Computed values

Be2SSe [#115], at 1.5 GPa by PBEsol (remark: without LO-TO splitting) → highest Γ-point phonon frequency 644 cm-1
AlB3P4 [Cm], -0.8% biaxial strain in the (010) plane by AM05 → total energy per atom referenced to zero strain 1.863 meV atom⁻¹, mean biaxial stress (tension positive) -2.760 GPa
VMnAl [I4mm] by MACE-MPA-0 (machine-learned potential) → bulk modulus K 163 GPa
AlAgS2 [#156], +2.25% shear strain between [0001] and [11-20] by r2SCAN → total energy per atom referenced to zero strain 0.631 meV atom⁻¹, shearing stress (τ) 0.508 GPa
Zn2CdSeTe2 [#3], +1.2% uniaxial strain along [010] by r2SCAN → calculated lowest direct band-gap energy E_dir 0.865 eV
Cd2SeTe [#122] by PBEsol → lowest zone-centre optic mode frequency (negative when imaginary) 37.00 cm-1
TiIrGe [P-6m2], -1.5% uniaxial strain along [0001] by HSE06 → volume per atom 14.6 Å3/atom
Zr3Zn [#25] by r2SCAN (remark: doubtful: the average over energy may be far from the value at the Fermi level itself, and can even change the other way) → electronic density of states near the Fermi level (within about 0.2 eV) 0.984 states/eV per atom
Nb4AsP3 [#25], -4.5% biaxial strain in the (001) plane by PET-MAD-S 1.6 (machine-learned potential) → lowest zone-centre optic mode frequency (negative when imaginary) 80.55 cm-1
GaBaSi [#187] by optB88-vdW → ΔHf -0.51 eV/atom
TaVAu10 [Imm2] by PBEsol (remark: not the ground state) → mean nearest-neighbour (NN) distance of vanadium for a coordination number of 12 2.852 Å
Sr3BaO4 [#221], -1% biaxial strain in the (001) plane by HSE06 → calculated energy gap 3.81 eV
PdTiGe [#216] by HSE06 → lowest zone-centre optic mode frequency (negative when imaginary) 210.4 cm-1
Cu2Sn3Al [#42] by optB86b-vdW → volume per atom 19.5 Å3/atom
Ir3Sc2Ca [#123] by r2SCAN → electronic density of states near the Fermi level (within about 0.2 eV) 0.380 states/eV per atom
Al3InAs2SbP [#6] by HISS → calculated energy gap 1.62 eV
BiZr2 [#139], on the lattice of Ti2Bi by HSE06 → calculated energy gap 0.00 eV
Mg2TeS [#8] by TASK → calculated energy gap 4.15 eV
ZrBr4 [#13] by HSE06+D3 → cell parameter a 6.887 Å, lattice parameter b 8.063 Å, lattice parameter c 6.617 Å, crystallographic density Dx 3.909 g/cm^3, avg. NN distance rNN 2.543 Å, conventional unit cell angle β 108.2 ° [experiment: ZrBr4 (phase not stated): density 3.98 g/cm³ (cubic)]
monoclinic InSe, +3.38% shear strain between [010] and [100] by TASK → calculated lowest direct band-gap energy E_dir 2.101 eV [experiment: unstrained InSe (rhombohedral, R3m): smallest direct gap 1.35 eV]
GaSn2CuO4 [#12], +3% uniaxial strain along [001], other dimensions held by HSE06 → calculated lowest direct band-gap energy E_dir 2.498 eV, total energy per atom referenced to zero strain 7.735 meV atom⁻¹, uniaxial stress (tension positive) 5.518 GPa
MgGeAs2O8 [#12] by r2SCAN → static εr 9.2
OsP4 [C2221], on the lattice of FeP4 by PBEsol → lowest zone-centre optic mode frequency (negative when imaginary) 135.4 cm-1
MnCuYGe2 [#119], -0.75% uniaxial strain along [110] by PBEsol+DMFT → largest screened d-shell local moment in the paramagnetic phase 3.103 μ_B, largest instantaneous d-electron local moment 3.336 μ_B